Computed values

compound & space group & case & functional & result \\
\hline
PdNi$_3$Si$_4$ & Pm & -3% (001) biaxial strain & GGA-PBEsol & longest distance from Ni to its first shell of neighbours 2.771 Å; strain normal to the (001) plane 3.144 % \\
Fe$_7$Co$_5$Ni$_2$ & P2/m & +1% [001] uniaxial strain & GGA-PBEsol & longest distance from Ni to its first shell of neighbours 2.767 Å; mean transverse strain -0.431 % \\
NiSbSe$_4$ & P2/m & +0.75% (001) biaxial strain & GGA-PBEsol & longest distance from Ni to its first shell of neighbours 2.471 Å; strain normal to the (001) plane -0.651 % \\
Co$_3$NiSi$_8$ & Cmmm & - & GGA-PBEsol & longest distance from Ni to its first shell of neighbours 2.332 Å \\